ordered W0.5Mo0.5O3 (space group P4cc, tetragonal), under biaxial strain of -2.4% in the (001) plane, other dimensions fixed / PBEsol / direction-averaged in-plane stress σip (positive for tension): -4.961 GPa
SnSiO4 (space group P63), -3% biaxial strain in the (0001) plane / rigid-ion Morse (force field) / direction-averaged in-plane stress σip (positive for tension): -1.616 GPa